When a chromium-for-zinc substitution in AgZnGaS<sub>3</sub> (Cm) is calculated with HSE, the trap level E<sub>t</sub> − E<sub>v</sub> (+/0) is 0.16 eV, the donor ionization energy (+/0) is 1.78 eV, the acceptor ionization energy (0/-) is 1.87 eV and the trap depth E<sub>c</sub> − E<sub>t</sub> (0/-) is 0.06 eV.